r2SCAN on HSE06 geometries predicts that a complex of a substitutional vanadium impurity at the Si site and a native C interstitial in 4H-SiC [P63mc, no. 186] (4H polytype, charge +1, spin 1, on the quasi-cubic site of Si, about C3v symmetry, nucleus: Si with 4 C at 1.85 to 1.90 Å, 3.21 Å from the atom with the most spin, mean of 6 alike) (remark: the ground state is unsure; the isotropic part lacks core polarization) has a Si-29 contact hyperfine constant of -7.57 MHz and an axial spin-dipolar term b of the ²⁹Si A-tensor (A∥ = a_iso + 2b) of -0.42 MHz.
r2SCAN on HSE06 geometries predicts that a complex of a substitutional Zn impurity and a Cr interstitial (Zn(Si)–Cr(i)) in diamond cubic Si (charge -1, spin 5/2, about C3v symmetry, nucleus: Si with 4 Si at 2.36 to 2.41 Å and 1 Cr at 2.77 Å, 2.77 Å from the atom with the most spin, mean of 3 alike) (remark: the isotropic part lacks core polarization) has a Si-29 contact hyperfine constant of 3.25 MHz and an axial spin-dipolar term b of the ²⁹Si A-tensor (A∥ = a_iso + 2b) of -1.43 MHz.